Simulation summary

* freestanding ZrO2 membrane with (100) faces and 8 cation layers, derived from the tetragonal P42/nmc polymorph, HF adsorbed on both surfaces at 3 per 37 Å² each, indexed to lattice parameters 3.6, 3.6 and 5.2 Å: one-shot HSE06 on r2SCAN+rVV10 orbitals and geometries (remark: this method missed its lab check; it may have no barrier to the lower form; sensitive to the arrangement of H; only metastable; the k-mesh can miss a band edge) ionisation energy from the bulk band edge (face with the higher vacuum level) 8.57 eV, bulk-referenced IP of the surface with the lower vacuum energy 8.24 eV
* vacuum-separated HfO2 (110) slab containing 8 cation layers and constructed from the monoclinic structure (space group P21/c), each surface carrying 5 added H2O per 38 Å²: r2SCAN+rVV10 (remark: the same calculation in HSE06 missed its lab check; some molecules are loosely bound and turn easily; sensitive to the arrangement of H; the k-mesh can miss a band edge) ionization energy from the bulk VBM averaged over both surfaces 6.70 eV
* vacuum-separated Hf0.5Zr0.5O2 (-111) slab containing 5 cation layers and constructed from the monoclinic structure (space group P21/c), Hf and Zr ordered on alternate planes, bare slab biaxially strained by +1.5%: r2SCAN+rVV10 (remark: not checked against measurements; the k-mesh can miss a band edge) mean ionization potential (IP) of the top and bottom surfaces 6.77 eV, electron affinity averaged over both surfaces 2.76 eV, theoretical VBM–CBM gap (counting any surface states) 4.01 eV